DFT results

| compound | space group | case | functional | remark | result |
|---|---|---|---|---|---|
| As2CoO7Sr | No. 14 | at T = 600 K | r2SCAN+U | - | phonon frequency below which 50% of the heat is carried 49 cm-1; phonon frequency below which 90% of the heat is carried 139 cm-1 |
| yttrium bismuth magnesium oxide YBiMg2O6 | No. 146 | - | r²SCAN | - | elastic constant C15 -9.5 GPa |
| sodium lithium antimonide NaLi2Sb | No. 225 | at T = 300 K | r²SCAN | - | wavenumber below which modes carry 50% of the heat in a polycrystal with 100 nm grains 76 cm-1; wavenumber below which modes carry 90% of the heat in a polycrystal with 100 nm grains 118 cm-1 |
| magnesium tantalum nitride Mg2TaN3 | No. 36 | at T = 300 K | r²SCAN | - | phonon frequency below which 50% of the heat is carried 66 cm-1; phonon frequency below which 90% of the heat is carried 218 cm-1 |
| lanthanum manganese oxide LaMnO4 | No. 141 | at T = 600 K | r2SCAN+U | - | phonon frequency below which 50% of the heat is carried 62 cm-1; phonon frequency below which 90% of the heat is carried 163 cm-1 |
| arsenic anhydride | No. 92 | at T = 600 K | r²SCAN | - | wavenumber below which modes carry 50% of the heat in a polycrystal with 100 nm grains 96 cm-1; wavenumber below which modes carry 90% of the heat in a polycrystal with 100 nm grains 275 cm-1 |
| HfLa2N2Se2 | No. 139 | - | HSE06 + spin-orbit coupling | - | number density of carriers of each sign without doping at 900 K 2.8e+15 per cm³ |
| gadolinium vanadium oxide Gd2V2O7 | No. 5 | - | r2SCAN+U | has imaginary modes | frequency of the most unstable phonon mode -216 cm-1; highest lattice vibrational frequency 823 cm-1; highest zone-centre LO frequency 806 cm-1 |
| silicon(IV) selenide | No. 14 | at T = 600 K | r2SCAN+rVV10 | - | 100 × F_cubic/F_harmonic at classical thermal displacements 23; four-phonon share of heat-carrying phonon scattering in per cent 17; percentage contribution of tunneling to thermal conductivity 10 |
| aluminium orthovanadate | No. 2 | at T = 600 K | r²SCAN | - | phononic part of the thermal conductivity for heat flow along the crystallographic a axis 4.4 W/(m K); lattice thermal conductivity along the b axis 4.2 W/(m K); lattice thermal conductivity along the c axis 3.7 W/(m K) |
| gallium sulfide Ga7S10 | No. 155 | at T = 300 K | r²SCAN | - | grain-interior phonon thermal conductivity parallel to a at 100 nm grain size 1.5 W/(m K); lattice contribution to the thermal conductivity along b within one grain of size 100 nm 1.5 W/(m K); single-grain lattice thermal conductivity κl (c axis, 100 nm grain) 3.2 W/(m K) |
| yttrium ruthenium silicide Y3Ru4Si12 | No. 64 | - | GGA-PBEsol | - | plasma frequency 1.9 eV; rms Fermi velocity 0.31 ×10⁶ m/s; spin-summed density of states at the Fermi energy 0.23 per eV per atom; Eliashberg coupling constant λ 0.49; transport electron-phonon coupling constant 0.49; median phonon energy weighted by α_tr²F(ω)/ω 22 meV |